Calculated properties

Calculations on the band of the rock of CH3 bonded to Si (mixed with the antisymmetric Si-C stretch of CH3 bonded to Si; the 2nd highest in wavenumber of 3 such; 2 modes per cell) at the reacting site after the step SiMe3Cl → SiMe3* + Cl* on Si(100)-p(2×2) (clean, buckled dimers) (in-plane cell area of 1.2 nm²) with PBEsol (remark: not checked against measurements; the product may have lower forms; rough, from few k-points) yield an in-plane infrared intensity Ix + Iy per cell of 8.9 km/mol. With PBEsol, we obtain for the band of the symmetric N-C stretch of CH3 bonded to N (mixed with the rock of CH3 bonded to N; one mode per cell) at the reacting site after the step O-H* + SiMe2(NMe2)2 → O-SiMe2(NMe2)* + HNMe2 on hydroxylated (101) face of α-cristobalite SiO2 with 4.9 OH nm⁻² present as single silanols (in-plane cell area of 1.6 nm²) (remark: not checked against measurements; the product may have lower forms) an infrared band strength per cell for out-of-plane polarisation of 38 km/mol. Calculations on the band of the wag of NH2 bonded to Si (mixed with the motion of the slab's own bonds; Si-N stretch of NH2 bonded to Si; 6 modes per cell) on β-Si3N4(10-10) surface terminated with 4.5 NH2 and 4.5 NH per nm² (in-plane cell area of 1.3 nm²) with PBEsol (remark: not checked against measurements; less sure, as it couples to atoms that were held) yield an infrared band strength per cell for out-of-plane polarisation of 190 km/mol. Calculations on the band of the bend of OH bonded to two Hf (the 4th highest in wavenumber of 4 such; one mode per cell) at the reacting site after the step O-H* + SiMe3(NMe2) → O-SiMe3* + HNMe2 on hydroxylated (-111)-oriented monoclinic HfO2 surface with 2.3 × 10¹⁴ terminal and 2.3 × 10¹⁴ bridging OH per cm² (in-plane cell area of 1.3 nm²) with rev-vdW-DF2 (remark: not checked against measurements; the product may have lower forms) yield an infrared band strength per cell for out-of-plane polarisation of 28 km/mol. With r2SCAN+rVV10, we obtain for the band of the S-C stretch of CH2 bonded to C and S (mixed with the skeletal bend at CH2 bonded to C and S; one mode per cell) at the reacting site after the step EtSH → SEt* + H* (EtSH dissociates at a bond to H) on clean (0001) surface of cobalt (in-plane cell area of 0.8 nm²) (remark: not checked against measurements; the product may have lower forms) an infrared band strength per cell for out-of-plane polarisation of 0.3 km/mol. With r2SCAN+rVV10, we obtain for the band of the Si-H stretch of SiH bonded to Ge and two Si (one mode per cell) at the reacting site after the step SiH2Cl2(g) → SiHCl2* + H* (at the two atoms of one dimer (bare Si and bare Si)) on clean Si0.75Ge0.25(001)-2×1 (in-plane cell area of 2.4 nm²) (remark: not checked against measurements; this method's intensities are noisy on Si and Ge, and weak ones by twofold or more; the product may have lower forms) an infrared band strength per cell for out-of-plane polarisation of 7.3 km/mol. With r2SCAN+rVV10, we obtain for the band of the rock of CH3 bonded to N (the lower in wavenumber of 2 such; 3 modes per cell) at the reacting site after the step O-H* + Hf(NEtMe)4 → O-Hf(NEtMe)3* + HNEtMe on Ge(100)-(2×1), with one OH and one H on each dimer, and every OH on the same side of the row (1.3 nm² cell) (remark: not checked against measurements; this method's intensities are noisy on Si and Ge, and weak ones by twofold or more; the product may have lower forms) an infrared band strength per cell for out-of-plane polarisation of 0.2 km/mol.